Computed values

* RuO(OH) on Ru(10-15): rev-vdW-DF2 shortest bond from adsorbate Ru to surface Ru 2.52 Å, shortest bond from adsorbate O to surface Ru 2.05 Å, longest Ru-O bond length within the adsorbate 2.04 Å, O-H bond length within the adsorbate 0.98 Å